CaC2-type lanthanum dicarbide by DFT (r2SCAN) → in-plane ρ0 × λ (⊥ c) 14.95 10⁻¹⁶ Ω m², ρλ figure of merit for c-axis transport 9.791 10⁻¹⁶ Ω m²
B2 YZn, under biaxial strain of -2% in the (001) plane by DFT (PBEsol) → in-plane ρ0 × λ (⊥ c) 12.85 10⁻¹⁶ Ω m², ρλ figure of merit for c-axis transport 8.549 10⁻¹⁶ Ω m², strain energy 5.406 meV per atom, mean biaxial stress (tension positive) -1.885 GPa
B2 CoAl (space group Pm-3m) by DFT (r2SCAN) → in-plane ρ0 × λ (⊥ c) 19.55 10⁻¹⁶ Ω m², ρλ figure of merit for c-axis transport 19.33 10⁻¹⁶ Ω m²
AuCu I by DFT (r2SCAN) → in-plane ρ0 × λ (⊥ c) 7.526 10⁻¹⁶ Ω m², ρλ figure of merit for c-axis transport 8.778 10⁻¹⁶ Ω m²
titanium monosulfide (TiS) (space group P4/nmm, No. 129), using the ZrS cell parameters by DFT (PBEsol) → in-plane ρ0 × λ (⊥ c) 5.793 10⁻¹⁶ Ω m², ρλ figure of merit for c-axis transport 61.53 10⁻¹⁶ Ω m²
α-zirconium by DFT (PBEsol) → in-plane ρ0 × λ (⊥ c) 15.08 10⁻¹⁶ Ω m², ρλ figure of merit for c-axis transport 9.155 10⁻¹⁶ Ω m²
fcc titanium, under biaxial strain of +1.6% in the (111) plane by DFT (PBE) → in-plane ρ0 × λ (⊥ c) 5.573 10⁻¹⁶ Ω m², ρλ figure of merit for c-axis transport 6.027 10⁻¹⁶ Ω m², strain energy 5.913 meV per atom, mean biaxial stress (tension positive) 3.318 GPa
niobium carbide (NbC) (space group P-6m2, No. 187), using the MoC cell parameters by DFT (PBEsol) → in-plane ρ0 × λ (⊥ c) 6.453 10⁻¹⁶ Ω m², ρλ figure of merit for c-axis transport 6.641 10⁻¹⁶ Ω m²